Calculated properties

Crystal  Space group  Method  Remark  Formation energy [eV atom⁻¹]
Fe₆GaSn  P4/mmm, #123  DFT (LDA)  doubtful: it includes the strain energy of another functional's geometry  0.02
Ca₂In₂O₅  Ima2, #46  PBEsol+D3(BJ)  -  -2.34
In₃PSb₂  I4̄m2, #119  SevenNet-0 (machine-learned potential)  -  -0.11
ordered YSc₂.₅In₀.₅N₄  C222, #21  DFT-r2SCAN  -  -1.83
Cu2In2SSe3  C2  DFT-r2SCAN  doubtful: it includes the strain energy of another functional's geometry  -0.57
SnTe2  I-42d  revPBE  doubtful: it includes the strain energy of another functional's geometry  -0.07
Fe4WTeO12  Cmmm  RPBE  doubtful: it includes the strain energy of another functional's geometry  -1.11
MnZn₆  Cmmm, #65  PET-OMat-S (machine-learned potential)  -  0.02
Zr3O  P6322  DFT-PBE  -  -1.39
SrPbZr₂O₆  Pmm2, #25  DFT (LDA)  doubtful: it includes the strain energy of another functional's geometry  -3.32
BaSr₂Nb₃O₉  P4/mmm, #123  optB88-vdW  doubtful: it includes the strain energy of another functional's geometry  -3.24
Ag₄AuNiSn₂  P4̄m2, #115  DFT (LDA)  doubtful: it includes the strain energy of another functional's geometry  -0.01